Q: What does optPBE-vdW give for orthorhombic MgScPt₄Ga₂ (Amm2)?
A: The density of states within about 0.2 eV of the Fermi level is 0.340 states/eV per atom.

Q: What does DFT-LDA give for tetragonal Sr₂CaRuO₆ (I4/m) (-0.8% biaxial strain parallel to (001))?
A: The density of states within about 0.2 eV of the Fermi level is 0.485 states/eV per atom, the spin polarisation near the Fermi level is 50.78 %, the largest spin moment on one atom is 0.868 μB, the energy relative to the unstrained cell is 1.076 meV/atom and the mean in-plane stress, positive in tension is -1.859 GPa.

Task: estimate the HSE result for hexagonal ZrIrSn (P-62m).
Answer: density of states within about 0.2 eV of the Fermi level 0.125 states/eV per atom

Task: estimate the DFT-LDA result for hexagonal MnAl₆Sn₂ (P-62m).
Answer: density of states within about 0.2 eV of the Fermi level 0.325 states/eV per atom, spin polarisation near the Fermi level -4.92 %, largest spin moment on one atom 0.503 μB, magnetocrystalline anisotropy (positive for an easy axis) 0.001 meV/atom, magnetocrystalline anisotropy per volume (positive for an easy axis) 0.012 MJ/m³ and orbital moment of the most magnetic element 0.003 μB

Q: What does HSE06+D3(BJ) give for Hf2NbS3Te3 (P3m1)?
A: The density of states within about 0.2 eV of the Fermi level is 0.358 states/eV per atom.

Q: What does r²SCAN give for tetragonal Ti₂Cr (I4/mmm) (-1.5% biaxial strain parallel to (001))?
A: The density of states within about 0.2 eV of the Fermi level is 1.571 states/eV per atom, the mean Fermi velocity is 2.546 10⁵ m/s, the energy relative to the unstrained cell is 5.927 meV/atom and the mean in-plane stress, positive in tension is -3.767 GPa.

Q: What does r²SCAN give for tetragonal TaW₆Al (P4/mmm)?
A: The density of states within about 0.2 eV of the Fermi level is 0.691 states/eV per atom.

Q: What does WC give for monoclinic AuAsSe (P2₁/m) (at 4.5 GPa) (remark: doubtful)?
A: The density of states within about 0.2 eV of the Fermi level is 0.369 states/eV per atom.

Q: What does BEEF-vdW give for tetragonal RhCuSn₃ (I4mm)?
A: The density of states within about 0.2 eV of the Fermi level is 0.612 states/eV per atom.

Q: What does GGA-PBEsol give for β-Cu₃Ti?
A: The density of states within about 0.2 eV of the Fermi level is 0.650 states/eV per atom.

Q: What does HSEsol+SOC give for Lu2TeS (R-3m)?
A: The density of states within about 0.2 eV of the Fermi level is 0.232 states/eV per atom and the mean Fermi velocity is 4.250 10⁵ m/s.

Task: estimate the r²SCAN result for rhombohedral Ge₃Si₄C₃ (R3m) (under uniaxial strain of +4.5% in the [11-20] direction, other dimensions fixed).
Answer: density of states within about 0.2 eV of the Fermi level 0.104 states/eV per atom, energy relative to the unstrained cell 16.24 meV/atom and uniaxial stress, positive in tension 7.813 GPa

Q: What does r²SCAN give for monoclinic Sc₄SnGeSe₂ (P2/m)?
A: The density of states within about 0.2 eV of the Fermi level is 0.228 states/eV per atom.

Task: estimate the MS-B86bl result for Ga5As4Sb (R-3m) (remark: doubtful).
Answer: density of states within about 0.2 eV of the Fermi level 0.508 states/eV per atom

Q: What does BLYP give for orthorhombic Y₂Cu₂Ga (Cmmm)?
A: The density of states within about 0.2 eV of the Fermi level is 0.710 states/eV per atom.

Task: estimate the GGA-PBEsol result for orthorhombic Ni₅SnAs₂ (Immm).
Answer: density of states within about 0.2 eV of the Fermi level 0.680 states/eV per atom, shear modulus (Hill average) 57.43 GPa, Young's modulus (Hill average) 154.8 GPa, Poisson's ratio (Hill average) 0.347, longitudinal speed of sound in a polycrystal 5.279 km/s and transverse speed of sound in a polycrystal 2.552 km/s

Q: What does GFN1-xTB (tight binding) give for tetragonal Ge₃C₂ (I-4m2) (at 2 GPa)?
A: The density of states within about 0.2 eV of the Fermi level is 0.317 states/eV per atom.

Q: What does r²SCAN give for Pt5S (C2/m)?
A: The density of states within about 0.2 eV of the Fermi level is 0.791 states/eV per atom, the shear modulus (Hill average) is 53.93 GPa, the Young's modulus (Hill average) is 149.2 GPa, the Poisson's ratio (Hill average) is 0.383, the longitudinal speed of sound in a polycrystal is 4.005 km/s and the transverse speed of sound in a polycrystal is 1.742 km/s.

Q: What does WC give for TiMoAs2 (Pmc21) (+2% uniaxial strain along [001])?
A: The density of states within about 0.2 eV of the Fermi level is 0.473 states/eV per atom.

Q: What does BLYP give for cubic CdGa₇ (Fm-3m)?
A: The density of states within about 0.2 eV of the Fermi level is 0.413 states/eV per atom.

Q: What does DFT-LDA give for rhombohedral Au₄B (R-3m)?
A: The density of states within about 0.2 eV of the Fermi level is 0.344 states/eV per atom.

Task: estimate the r²SCAN result for tetragonal Hf₅Mn₄Co (P4/mmm) (in the Ti₅Mn₄Co lattice).
Answer: density of states within about 0.2 eV of the Fermi level 0.845 states/eV per atom

Q: What does r²SCAN give for cubic ZrPt₇ (Fm-3m) (ε_[111] = +3%, uniaxial)?
A: The density of states within about 0.2 eV of the Fermi level is 0.938 states/eV per atom, the energy relative to the unstrained cell is 10.19 meV/atom and the uniaxial stress, positive in tension is 6.837 GPa.

Task: estimate the HSE result for tetragonal UAsS (I4/mmm).
Answer: density of states within about 0.2 eV of the Fermi level 0.393 states/eV per atom, spin polarisation near the Fermi level 68.21 % and largest spin moment on one atom 2.505 μB
In the lab, UAsS (P4/nmm) shows an ordered moment of 1.14 μB (for U, neutron diffraction).

Q: What does r²SCAN give for TaWMo4CuIr (Pmm2) (+3% biaxial strain in the (010) plane) (remark: doubtful: the average over energy may be far from the value at the Fermi level itself, and can even change the other way)?
A: The density of states within about 0.2 eV of the Fermi level is 1.073 states/eV per atom.

Q: What does AM05 give for Ta3NbW2Ag2 (Pmm2) (at 3 GPa)?
A: The density of states within about 0.2 eV of the Fermi level is 0.829 states/eV per atom.

Task: estimate the BLYP result for tetragonal Lu₂IrCo (P4/mmm).
Answer: density of states within about 0.2 eV of the Fermi level 0.408 states/eV per atom, mean Fermi velocity 5.449 10⁵ m/s, spin polarisation near the Fermi level 21.24 % and largest spin moment on one atom 0.561 μB

Q: What does HSEsol give for tetragonal Nb₂MoGe₂ (P4/mbm)?
A: The density of states within about 0.2 eV of the Fermi level is 0.451 states/eV per atom, the shear modulus (Hill average) is 118.5 GPa, the Young's modulus (Hill average) is 301.3 GPa, the elastic constant C11 is 371.7 GPa, the elastic constant C12 is 162.2 GPa and the elastic constant C13 is 152.9 GPa.

Q: What does DFT-LDA give for trigonal Cr₄Zn₂CN (P-3m1)?
A: The density of states within about 0.2 eV of the Fermi level is 0.808 states/eV per atom.

Q: What does rVV10 give for rhombohedral CuAgIrBr₆ (R3) (+2.4% biaxial strain parallel to (0001))?
A: The density of states within about 0.2 eV of the Fermi level is 0.901 states/eV per atom, the energy relative to the unstrained cell is 6.354 meV/atom and the mean in-plane stress, positive in tension is 1.613 GPa.

Q: What does DFT-LDA give for tetragonal Co₂Pd₂Pt (I4mm) (in the Co₂Pd₂Ni lattice)?
A: The density of states within about 0.2 eV of the Fermi level is 1.160 states/eV per atom, the spin polarisation near the Fermi level is -13.35 %, the largest spin moment on one atom is 1.693 μB and the orbital moment of the most magnetic element is 0.053 μB.

Task: estimate the optB88-vdW result for Co4PtAl5 (P4/mmm) (-1.6% biaxial strain in the (001) plane).
Answer: density of states within about 0.2 eV of the Fermi level 0.305 states/eV per atom